DFT results

When BiSc2O2 (I4/mmm) is calculated with r²SCAN, the ΔHf is -2.78 eV atom⁻¹.
We ran r²SCAN on NaHf5S8 (P2/m) and found that its ΔHf is -1.70 eV atom⁻¹.
When Ag (Im-3m) is calculated with r²SCAN, the magnetic moment per atom is 0.00 Bohr magnetons per atom.
We ran r²SCAN on ThZn2Rb2SeS4 (#12) and found that its magnetic moment per atom is 0.00 Bohr magnetons per atom.
We ran r²SCAN on IrNa2N (#152) and found that its mass per unit volume is 5.97 g/cc and its cohesive energy per atom is 3.67 eV atom⁻¹.
We ran r²SCAN+U+rVV10 on the (001) surface of CuMg(OH)4 (P-1) and found that its surface energy is 0.40 J/m2.
When ordered Cs2In1.5Al0.5SiP4 (#16) is calculated with r²SCAN+rVV10, the elongation of the equilibrium morphology is 1.11, the Wulff shape flatness is 1.52, the proportion of the equilibrium particle surface occupied by the dominant facet type is 47 %, the weighted surface energy of the Wulff shape is 0.46 J/m2, the formation energy of a 5 nm nanoparticle is -0.400 eV atom⁻¹ and the Wadell sphericity of the Wulff polyhedron is 0.90.
We ran r²SCAN on SnLa2F8 (#166) and found that its magnetic moment per atom is 0.00 Bohr magnetons per atom.
When magnesium tetrafluoroborate (#87) is calculated with r²SCAN, the magnetic moment per atom is 0.00 Bohr magnetons per atom.
When the (1 -1 1) surface of HfSc7PdBi7Sr16O48 (#2) is calculated with r²SCAN (remark: may be polar), the surface energy is 1.30 J/m2.
We ran r²SCAN on TaThNdSiO8 (#5) (remark: 4f levels left out) and found that its computed E_gap is 4.43 eV.
When NdTlSe2 (#166) is calculated with r²SCANh, the cell volume per atom is 31.0 Å3/atom.
When CuSc4Ta7O24 (P2) is calculated with HSE06, the computed E_gap is 2.61 eV.
We ran r²SCAN on PrLuO3 (Pnma) and found that its ΔHf is -3.71 eV atom⁻¹.
We ran r²SCAN+rVV10 on AlMoSi (#43) and found that its mass per unit volume is 5.92 g/cc, its energy above the lowest-energy combination of other phases is 30 meV per atom, its cohesive energy per atom is 5.25 eV atom⁻¹ and its total density of states (TDOS) at EF is 0.53 per eV per atom.
We ran r²SCAN+rVV10 on the (1 1 0) surface of Sn9Ga6Ba2Sb2 (#216) and found that its surface energy is 0.73 J/m2.